DFT results

When the (001) surface of BaIn in Cmcm (11.0 Å film) is calculated with PBEsol, the density of states within about 0.2 eV of the Fermi level is 0.935 states/eV per atom.